First-principles data

With PBEsol, we obtain for the V_Zr× defect in Ta2Zr (space group Fd-3m) (24-atom cell) a mean density of states in a window of roughly ±0.4 eV centred on E_F of 1.374 states/eV per atom. With r2SCAN, we obtain for the Cr_P× defect (9-fold site) in Cr6UP4 (space group P-6m2) (33-atom cell) a mean density of states in a window of roughly ±0.4 eV centred on E_F of 1.057 states/eV per atom. With r2SCAN+SOC, we obtain for the C_i× defect in Ti3Zr2HfN6 (space group P2/m) (24-atom cell) a mean density of states in a window of roughly ±0.4 eV centred on E_F of 0.352 states/eV per atom. Calculations on Sb substituting for Se (2-fold site) in PtTeSe4 (space group C2/m) (1 in 24) with r2SCAN+D3(BJ) yield a mean density of states in a window of roughly ±0.4 eV centred on E_F of 0.342 states/eV per atom. With r2SCAN, we obtain for CoHfAs (space group Pnma) a mean density of states in a window of roughly ±0.4 eV centred on E_F of 0.394 states/eV per atom. With r2SCAN+D3(BJ), we obtain for the Vac_V× defect (next to 1 S and 5 Se) in VWS2Se2 (space group P1) (24-atom cell) a mean density of states in a window of roughly ±0.4 eV centred on E_F of 0.357 states/eV per atom. Calculations on Zr3Hf4C2N5 (space group I4mm) with PBEsol yield a mean density of states in a window of roughly ±0.4 eV centred on E_F of 0.267 states/eV per atom. Calculations on Cd substituting for Ga in Mg2Rh5GaB2 (space group P4/mbm) (1 in 4) with r2SCAN+D3(BJ)-ATM yield a mean density of states in a window of roughly ±0.4 eV centred on E_F of 0.284 states/eV per atom.